Simulation summary

Within DFT (PBEsol), MgCd₃Zn₄O₈ in No. 6 (+1.5% [001] uniaxial strain) is found to have a longest O bond length in the first coordination shell of 2.221 Å and a mean transverse strain ε_trans of -0.573 %. A two-dimensional crystal of ScSbSTe₂ was studied in SevenNet-l3i5+D3(BJ) (machine-learned potential) (remark: without LO-TO splitting), where its highest Γ-point phonon frequency equals 262 cm^-1. GaAlNP in No. 156 (+2% (0001) biaxial strain) was studied in DFT-LDA, where its strain energy Es equals 9.000 meV/atom and its mean biaxial stress (tension positive) equals 4.808 GPa. Within HSEsol, In₂Ge₂O₅ in No. 164 is found to have a calculated minimum direct energy gap of 1.147 eV.